Computed values

Task: estimate the derived from HSE06, and from a hydrogen-like model (on r2SCAN+rVV10's band mass), and from the study of a defect (r2SCAN+rVV10, against HSE06's band edges) result for an O dopant on a N site in In2ZnGeN4 (I-4).
Answer: defect formation energy of the ionised donor at the conduction band edge 0.27 eV

Q: What does derived from HSE06, and from the study of a defect (r2SCAN, against HSE06's band edges, with one trapped carrier's self-interaction removed) give for F on O's site in K2SnO2 (P-1)?
A: The defect formation energy of the ionised donor at the conduction band edge is 2.15 eV.

Q: What does derived from HSE06, and from the study of a defect (r2SCAN, against HSE06's band edges, with one trapped carrier's self-interaction removed) give for Cl on S's site in Li2PbS2 (P-3m1)?
A: The defect formation energy of the ionised donor at the conduction band edge is 1.76 eV.

Task: estimate the derived from HSE06, and from the study of a defect (r2SCAN+rVV10, against HSE06's band edges) result for a F dopant on an O site in arsenolite (arsenious oxide).
Answer: defect formation energy of the ionised donor at the conduction band edge 3.49 eV